Computed values

| crystal | symmetry | method | result |
|---|---|---|---|
| Pt5In | Cmmm, no. 65 | r²SCAN | lightness (L*) 85; a* coordinate in CIELAB color space -1; CIELAB b* 3; CIELAB chroma 4 |
| Nb12MoIn3 | Pmmm, no. 47 | r²SCAN | (ρλ)_max (worst transport axis) 19.0 ×10⁻¹⁶ Ω m² |
| CaHfTiPt2 | I-4m2, no. 119 | r²SCAN | average imaginary part of the interband relative permittivity (800–2500 nm) 31 |
| SrSO3 | P21/m, no. 11 | HSE | computed smallest valence-to-conduction band separation at the same k-point 5.97 eV; computed SOC-corrected band gap 5.97 eV |
| W2TeSe3 | P3m1 | r2SCAN+rVV10 | stiffness coefficient c11 187 GPa; stiffness coefficient c12 36.6 GPa; stiffness coefficient c13 11.4 GPa; stiffness coefficient c33 49.5 GPa; stiffness coefficient c44 17.2 GPa; stiffness coefficient c14 0.1 GPa |
| Sr4MnTaO8 | Cmmm, no. 65 | r2SCAN+U shifted to the HSE06 gap | a-axis refractive index at 589 nm 2.00; n_b(589 nm) 2.03; c-axis refractive index at 589 nm 2.00 |
| Y7CoI12 | R-3, no. 148 | r2SCAN+rVV10 | electron effective mass for density of states calculations 5.4 m_0; electron effective density of states (Nc) at room temperature 3.2e+20 cm^-3; energy separation to the next conduction band 0.23 eV; hole effective mass 3.0 m_0; hole density-of-states effective mass 7.9 m_0; N_v at room temperature 5.6e+20 cm^-3 |
| Zr6MoCo5 | Cmmm, no. 65 | r²SCAN | average Bader volume of Zr 14.5 Å3; average Bader volume of Mo 22.1 Å3; average Bader volume of Co 18.6 Å3 |
| C5H6MnN8 | Fdd2, no. 43 | r2SCAN+rVV10 | hole eff. mass (a direction) 19 m_0 |
| Ba2SrF8 | C2/m, no. 12 | r²SCAN | bulk elastic modulus 58 GPa |
| ScNi2Ga | P63/mmc, no. 194 | r²SCAN | V_zz(Sc) -2.47 ×10²¹ V/m²; η_Q(Sc) 0.00; magnitude of C_Q(Sc) 13.2 MHz; Sc NQR frequency ν_NQR (highest line) 2.82 MHz; V_zz(Ni) -2.31 ×10²¹ V/m²; η_Q(Ni) 0.00 |
| Ag2TeSe2 | C2/m, no. 12 | r2SCAN+rVV10 | mean atoms-in-molecules (AIM) charge on Ag 0.29 e; mean atoms-in-molecules (AIM) charge on Te 0.40 e; mean atoms-in-molecules (AIM) charge on Se -0.49 e |